First-principles data

Compound; Symmetry; Case; Functional; Remark; Result
C15 CaAl2; Fd-3m; Zn substituting for Al, 1 in 16; TPSS; -; electronic density of states near the Fermi level (within about 0.4 eV) 0.522 states/eV per atom
InGaSe2; R3m; sheet, 3 layers; TPSS; doubtful; conduction band minimum below the vacuum level 4.80 eV
trigonal GaIn2N2As (11-20); P3m1; 5.4 Å film; PBE+D3(BJ); -; ionization potential 4.66 eV
rhombohedral Si2CGe; R3m; neutral silicon-on-carbon antisite, 28-atom cell; AM05; -; electronic density of states near the Fermi level (within about 0.4 eV) 0.263 states/eV per atom
TaMo; R-3m; neutral Mo vacancy (next to 6 Mo and 2 Ta), 32-atom cell, Ta-rich; rev-vdW-DF2; doubtful: it includes the strain energy of another functional's geometry; E_f 4.01 eV
MgGeN2; R-3m; (10-10) surface, 3.4 Å film; PBE+D3; doubtful: it includes the strain energy of another functional's geometry; E_surf 2.59 J/m2
InGa3O6; R3; neutral O vacancy (site 2 of 2), 40-atom cell, from the pure elements; SevenNet-l3i5 (machine-learned potential); -; E_f 4.10 eV
α-MoSi2 (110); I4/mmm; 11.4 Å film; DFT (PBE); -; calculated band gap 0.00 eV